First-principles data

We ran dielectric-dependent range-separated hybrid r²SCAN on Cr on Pt's site in free-standing monolayer 1T-PtSe2 and found that its most stable charge with Fermi level in mid gap is -1 e, its highest stable charge is 1 e and its lowest stable charge is -1 e.
We ran r²SCAN on HSE06 geometries on a substitutional La impurity at the Zr site in ordered Hf0.5Zr0.5O2 (Pc) (polar orthorhombic phase, Hf and Zr in alternate (001) planes, charge +1, spin 1, about C1 symmetry, nucleus: O with 2 Zr at 2.15 to 2.22 Å, 1 Hf at 2.23 Å and 1 O at 2.31 Å, with the most spin) (remark: a lower, rearranged state exists; the defect's images may have set the spin's place; in a test radical the isotropic part was over 25% off the all-electron value) and found that its isotropic ¹⁷O hyperfine coupling a is -40.5 MHz and its axial ¹⁷O hyperfine coupling b (A∥ = a + 2b) is -42.6 MHz.
When Mn on Si's site in alpha-Si3N4 (P31c) (on the 6c site with 4 N neighbours at a mean 1.74 Å, in the growth that favours it most, with chemical potentials relative to the elements of -0.66 eV for Mn and -1.6 eV for Si) is calculated with r²SCAN with HSE06 band edges (remark: not checked against measurements), the formation energy with Fermi level at valence band top (charge +1) is 1.18 eV, the formation energy with Fermi level at valence band top (charge 0) is 2.60 eV, the formation energy with Fermi level at valence band top (charge -1) is 5.00 eV, the formation energy with Fermi level at valence band top (charge -2) is 8.71 eV and the formation energy with Fermi level in mid gap is 1.94 eV.
We ran r²SCAN+rVV10//rev-vdW-DF2 on (CH3)3CNH2(a) → (CH3)3CNH(a) + H(a) on the Mo(110) facet (remark: the same calculation in rev-vdW-DF2 missed its lab check) and found that its activation barrier from the adsorbed reactant is 0.68 eV and its energy of the transition state relative to the gas-phase reactant is -0.81 eV.